Computed values

Calculations on ZrMgO3 (Cm) with vdW-DF2 yield a calculated lowest direct bandgap of 2.890 eV. Calculations on PbCd6HgSe8 (Pm) with DFT (LDA) yield a calculated lowest direct bandgap of 0.871 eV.